Calculated properties

PBEsol ΔSCF on r²SCAN+rVV10 geometries gives a surface Hf atom (bonded to 6 O, and to Cl of the adsorbate; 0.9 Å below the adsorbate-free surface's top heavy atom) beside the adsorbed product of the step MoO2Cl2 → MoO2Cl* + Cl* on bare monoclinic-phase HfO2 (-111) substrate (adsorption density 0.76 nm⁻²) (remark: its lab check passed, but had no case like this; the product may have lower forms; less sure for a transition metal in a compound) an E_B(Hf 4f7/2) − E_B(substrate Hf 4f7/2) of 0.44 eV.

PBEsol ΔSCF on r²SCAN+rVV10 geometries gives a Hf atom (in Cl3Hf; bonded to 3 Cl, and to 2 O of the surface) of the adsorbed product of the step O-H* + HfCl4 → O-HfCl3* + HCl on Ge(100)-(2×1) with every dimer capped by one OH and one H, the OH groups aligned on one side of the row (adsorption density 0.78 nm⁻²) (remark: not checked against measurements; the product may have lower forms; less sure, as electrons probably drifted into a level that the hole pulls down; less sure for a transition metal in a compound) a XPS chemical shift of Hf 4f7/2 vs. Hf bonded to 4 Cl in HfCl4(g) of -2.90 eV.

HSE06 ΔSCF on r²SCAN+rVV10 geometries predicts that a Hf atom (in C6H19HfN4; bonded to 3 N, and to 2 O of the surface) of the adsorbed product of the step O-Hf(NEtMe)3* + N2H4 → O-Hf(NEtMe)2(NHNH2)* + HNEtMe (earlier: Hf(NEtMe)4 binds at O-H and loses NEtMe as HNEtMe) on OH-terminated α-cristobalite SiO2(101) bearing 4.9 single Si–OH groups per square nanometer (adsorption density 0.61 nm⁻²) (remark: not checked against measurements; the product may have lower forms; less sure for a transition metal in a compound) has a Hf 4f7/2 BE shift (ref. Hf bound to 4 N in gaseous TEMAH) of 1.04 eV.

PBEsol ΔSCF on r²SCAN+rVV10 geometries gives a Hf atom (in Cl3Hf; bonded to 3 Cl, and to 2 N of the surface) of the adsorbed product of the step N-H* + HfCl4 → N-HfCl3* + HCl on GaN(10-10), with one NH2 on each top Ga and one H on each top N (coverage 1.01 per nm²) (remark: not checked against measurements; the product may have lower forms; less sure for a transition metal in a compound) a XPS chemical shift of Hf 4f7/2 vs. Hf bonded to 4 Cl in HfCl4(g) of -3.74 eV.

PBEsol ΔSCF on r²SCAN+rVV10 geometries gives a Hf atom (in Br3Hf; bonded to 3 Br, and to 4 N of the surface) of the adsorbed product of the step N-H* + HfBr4 → N-HfBr3* + HBr on NH2- and NH-covered beta-phase Si3N4(0001) (6.0 and 6.0 per nm², respectively) (adsorption density 0.67 nm⁻²) (remark: not checked against measurements; the product may have lower forms; less sure, as electrons probably drifted into a level that the hole pulls down; less sure for a transition metal in a compound) a XPS chemical shift of Hf 4f7/2 vs. Hf bonded to 4 Br in HfBr4(g) of -3.63 eV.

PBEsol ΔSCF on r²SCAN+rVV10 geometries gives a Hf atom (bonded to 4 N, and to Ru of the surface) of intact adsorbed Hf(NMe2)4 on clean Ru(0001) (adsorption density 0.99 nm⁻²) (remark: not checked against measurements; less sure for a transition metal in a compound) a core-level Hf 4f7/2 binding-energy shift (relative to Hf bonded to 4 N in gaseous Hf(NMe2)4, after adding the adsorbate-free surface's work function) of 0.11 eV.

PBEsol ΔSCF on r²SCAN+rVV10 geometries gives a Hf atom (in Cl3Hf; bonded to 3 Cl, and to 3 S of the surface) of the adsorbed product of the step S-H* + HfCl4 → S-HfCl3* + HCl on zinc-blende ZnS(110), with one H2S for each top Zn, a third of them split into SH and H (coverage 0.82 per nm²) (remark: not checked against measurements; the surface is metastable, as it has a lower form; the product may have lower forms; less sure, as electrons probably drifted into a level that the hole pulls down; less sure for a transition metal in a compound) a XPS chemical shift of Hf 4f7/2 vs. Hf bonded to 4 Cl in HfCl4(g) of -2.41 eV.

HSE06 ΔSCF on r²SCAN+rVV10 geometries gives a Hf atom (in C6H18HfN3; bonded to 3 N, and to 2 N of the surface) of the adsorbed product of the step Hf(NMe2)4 → Hf(NMe2)3* + NMe2* on bare AlN(10-10) surface (adsorption density 1.08 nm⁻²) (remark: not checked against measurements; the product may have lower forms; less sure for a transition metal in a compound) a Hf 4f7/2 chemical shift ΔE_B relative to Hf with 4 N nearest neighbours in Hf(NMe2)4 vapour of 0.92 eV.